First-principles data

We ran DFT-PBEsol on ScLa2Zn3 (P4/mmm) and found that its formation enthalpy is -0.29 eV per atom.
We ran hybrid DFT (HSE06) on NaLi2Ce3S6 (C2/m) and found that its formation enthalpy is -2.21 eV per atom.
When CsNaY2Se4 (P-6m2) is calculated with hybrid DFT (HSE06), the formation enthalpy is -1.94 eV per atom.
We ran MACE-MPA-0 (machine-learned potential) on BaLaTe2 (P4/mmm) and found that its formation enthalpy is -1.64 eV per atom.
When Mg2Si2P3As (C2) is calculated with DFT-PBEsol, the formation enthalpy is -0.38 eV per atom.
We ran PET-OMAD-S (machine-learned potential) on WAg (P4/nmm) and found that its formation enthalpy is 0.46 eV per atom.
When WCuNi2 (I-4m2) is calculated with DFT (r2SCAN), the formation enthalpy is 0.17 eV per atom.
When YIr (P63/mmc) is calculated with hybrid DFT (HSE06) (remark: doubtful: it relaxed to a cell whose proportions differ from the given one's by over 8%), the formation enthalpy is -0.81 eV per atom. As measured, YIr (phase not stated) has a formation enthalpy of -132 kJ/mol (298 K, high temperature calorimetry).
When In3Al3P5Bi (Cm) is calculated with vdW-DF3-opt1 (remark: doubtful: it includes the strain energy of another functional's geometry), the formation enthalpy is -0.28 eV per atom.
We ran r2SCAN+SOC on YAu3Ge (P4mm) and found that its formation enthalpy is -0.53 eV per atom.
When As3SbSe2Te4 (R3m) is calculated with rVV10, the formation enthalpy is -0.04 eV per atom.
We ran DFT-PBEsol on Nb4N2PAs (P-6m2) (remark: doubtful) and found that its formation enthalpy is -0.97 eV per atom.
We ran DFT (r2SCAN) on In4Al2NSb5 (Pm) and found that its formation enthalpy is -0.08 eV per atom.
When TaSi3CGe3 (R3m) is calculated with DFT (r2SCAN), the formation enthalpy is 0.21 eV per atom.
We ran WC on CaSnTi2O6 (Amm2) and found that its formation enthalpy is -2.89 eV per atom.
When Ba2Pt2ZnCd (C2/m) is calculated with PET-MAD-S 1.6 (machine-learned potential), the formation enthalpy is -0.72 eV per atom.